{"formula": "gaseous CrCp(CO)2(NO)", "case": "name: dicarbonyl(cyclopentadienyl)(nitrosyl)chromium", "xc": "binary-encounter-Bethe (BEB) theory on G0W0 levels//ωB97X-D3(BJ)", "remark": "not checked against measurements", "peak electron-impact TICS [Å²]": 24.9, "E(σ_max) for electron-impact ionization [eV]": 84}
{"formula": "gaseous SiCl2(PMe3)", "case": "name: dichloro(trimethylphosphine)silicon", "xc": "binary-encounter-Bethe (BEB) theory on G0W0 levels//ωB97X-D3(BJ)", "remark": "this method missed its lab check", "peak electron-impact TICS [Å²]": 24.4}
{"formula": "gaseous CFBr2", "case": "name: dibromofluoromethyl radical", "xc": "binary-encounter-Bethe (BEB) theory on Hartree-Fock orbitals with an ωB97M-V threshold", "remark": "this method missed its lab check", "peak electron-impact TICS [Å²]": 9.85}
{"formula": "gaseous B(vinyl)3", "case": "name: trivinylborane", "xc": "binary-encounter-Bethe (BEB) theory on Hartree-Fock orbitals with an ωB97M-V threshold", "remark": "this method missed its lab check", "peak electron-impact TICS [Å²]": 16.2}